Simulation summary

According to PBEsol+DMFT, Pt5Co [P4/mmm] has a maximum PM-phase persistent d-shell moment of 1.365 μB, a largest instantaneous d-shell magnetic moment of 1.817 μB and a quasiparticle mass enhancement factor m*/m_b of 1.943.